Simulation summary

* Pd-Pt-Zn compound Pd6PtZn [No. 123]: r2SCAN mean Bader charge on palladium atoms -0.06 e, mean Bader charge on platinum atoms -0.23 e, mean Bader charge on zinc atoms 0.58 e
* Rh-Pt-Zn compound RhPt2Zn4 [No. 139]: r2SCAN ħω_p 5.51 eV, rms Fermi velocity ⟨v_F²⟩^(1/2) 8.57 ×10⁵ m/s, λ × ρ0 14.6 ×10⁻¹⁶ Ω m², minimum plasma frequency 4.47 eV, max. plasma freq. 7.15 eV, ρλ product along the best axis 8.83 ×10⁻¹⁶ Ω m²
* CaNbRu2 [P4/mmm]: r2SCAN ε″ (interband, 0.5 eV) 33, ε″ (interband, 0.75 eV) 26, ε″ (interband, 1 eV) 24, ε″ (interband, 1.25 eV) 26, ε″ (interband, 1.5 eV) 22, ε″ (interband, 2 eV) 23
* Sr2Ir3AgGa4 [P-4m2]: r2SCAN optical dielectric constant (real part, 633 nm) -6.1, Im(ε) at 633 nm 18
* La-Mn-Ru compound LaMnRu [No. 74]: r2SCAN R(450 nm) 54 %, R(550 nm) 54 %, R(633 nm) 55 %, R(650 nm) 56 %
* C6H8N10S2Zn [No. 2]: r2SCAN+rVV10 VB1–VB2 splitting 0.00 eV
* Sc-Co-In compound Sc2CoIn [No. 123]: r2SCAN ħω_p 4.03 eV, rms Fermi velocity ⟨v_F²⟩^(1/2) 5.21 ×10⁵ m/s, λ × ρ0 16.9 ×10⁻¹⁶ Ω m², minimum plasma frequency 3.15 eV, max. plasma freq. 4.40 eV, ρλ product along the best axis 14.0 ×10⁻¹⁶ Ω m²
* potassium uranium plutonium sulfide K2U2PuS6 [No. 12]: r2SCAN+rVV10 NN U–S separation 2.76 angstrom, NN Pu–S separation 2.78 angstrom, NN K–S separation 3.22 angstrom
* La-Ag-Sn compound La3Ag2Sn4 [No. 12]: r2SCAN N(EF) including spin-orbit coupling 0.36 per eV per atom
* sodium lanthanum protactinium selenide NaLa2PaSe6 [No. 146]: r2SCAN+rVV10 in-plane (ab) electron effective mass 45 m0
* lanthanum rhodium arsenide LaRh2As [No. 63]: r2SCAN modulus of rigidity (G) 51.1 GPa, Young's modulus of elasticity 136 GPa, Poisson's ratio 0.33, density 8.97 g/cm3, inverse volume compressibility 136 GPa, universal anisotropy index (5G_V/GR + KV/KR − 6) 0.17
* Al2SeS2 [No. 12]: r2SCAN+rVV10 shifted to the HSE06 gap refractive index at 589 nm in a direction 23° from the a axis 2.41, index of refraction for b-polarized light (589 nm) 2.48, index of refraction at 589 nm for light polarized 20° from the c-axis 2.53